First-principles data

| crystal | symmetry | case | method | remark | result |
|---|---|---|---|---|---|
| rhombohedral As<sub>4</sub>Ga<sub>7</sub>N<sub>3</sub> | R3 | - | r2SCAN | - | heat of formation -0.33 eV atom⁻¹ |
| V4Si3Ge | R3 | - | PBEsol | - | near-Fermi-level density of states (DOS, window half-width ≈ 0.4 eV) 0.608 states/eV per atom; G<sub>VRH</sub> 91.12 GPa; Hill-averaged Young's modulus 235.1 GPa; highest Γ-point phonon frequency of the simulation cell 461.9 cm-1; excess enthalpy over a mechanical mixture of P213 VGe and P213 VSi 7.191 meV atom⁻¹; isotropic Poisson ratio (VRH) 0.290 |
| tetragonal AlAsPTl | P-4m2 | - | rMS-RPBEl | - | theoretical VBM–CBM gap 0.35 eV |
| monoclinic calcium indate | P2<sub>1</sub>/m | - | r2SCAN | - | volume 14.1 Å^3/atom |
| monoclinic GaInSTe | Pm | (001) plane strained biaxially by +1% | PBEsol | without LO-TO splitting | maximum zone-center phonon frequency (no LO-TO splitting) 317 cm-1 |
| K2HfRuO6 | Fm-3m, no. 225 | - | r2SCAN | - | near-E<sub>F</sub> spin polarization 91.61 %; largest single-site spin moment (m<sub>max</sub>) 1.169 Bohr magnetons |
| triclinic As<sub>3</sub>GePSiZn<sub>2</sub> | P1 | - | PBEsol | - | volume 21.1 Å^3/atom |
| monoclinic FOSr | C2/m | - | LMBJ | doubtful | effective mass of electrons 2.65 m_e |
| Ta3Ni | Pm-3n | on the lattice of Ta3Pd | LDA | - | total magnetic moment per atom 0.00 μB per atom |
| tetragonal zirconium nickel phosphide ZrNi<sub>2</sub>P<sub>2</sub> | I4/mmm | (100) plane strained biaxially by +1% | PBEsol+DMFT | - | theoretical VBM–CBM gap 0.00 eV |
| RuPt2 | P-3m1 | - | PBEsol+DMFT | - | largest persistent d-electron local moment in the paramagnet 0.232 Bohr magnetons; largest unscreened (instantaneous) d-shell local moment 1.613 Bohr magnetons; quasiparticle mass enhancement 1.107 |
| TiSn2S3Se3 | P3m1 | - | B1WC | - | theoretical minimum direct band gap 1.139 eV |